Simulation summary

r2SCAN predicts that Ni3GeAs [Pmmn] has an interband ε2 (3 eV) of 9.8 and an interband ε2 (5 eV) of 13.
r2SCAN predicts that Fe6RhPt [P4/mmm] has an interband ε2 (0.5 eV) of 86, an interband ε2 (0.75 eV) of 49, an interband ε2 (1 eV) of 32, an interband ε2 (1.25 eV) of 28, an interband ε2 (1.5 eV) of 23 and an interband ε2 (2 eV) of 22.
r2SCAN predicts that orthorhombic Sr₂NiAg [#38] has an interband ε2 (3 eV) of 7.2 and an interband ε2 (5 eV) of 1.5.
r2SCAN predicts that cubic TaRu₃ [#221] has an interband ε2 (0.5 eV) of 105, an interband ε2 (0.75 eV) of 52, an interband ε2 (1 eV) of 51, an interband ε2 (1.25 eV) of 33, an interband ε2 (1.5 eV) of 22 and an interband ε2 (2 eV) of 21.
r2SCAN gives hexagonal Zr₆GaP₂ [#189] an interband ε2 (3 eV) of 13 and an interband ε2 (5 eV) of 10.
r2SCAN gives Ag2Au3 [C2/m] an interband ε2 (0.5 eV) of 49, an interband ε2 (0.75 eV) of 28, an interband ε2 (1 eV) of 11, an interband ε2 (1.25 eV) of 5.0, an interband ε2 (1.5 eV) of 2.8 and an interband ε2 (2 eV) of 1.3.
r2SCAN gives monoclinic CuSc₆Se₃S₂ [#12] an interband ε2 (0.5 eV) of 37, an interband ε2 (0.75 eV) of 35, an interband ε2 (1 eV) of 28, an interband ε2 (1.25 eV) of 21, an interband ε2 (1.5 eV) of 14 and an interband ε2 (2 eV) of 7.9.
r2SCAN predicts that HfOsP [P-62m] has an interband ε2 (3 eV) of 20 and an interband ε2 (5 eV) of 13.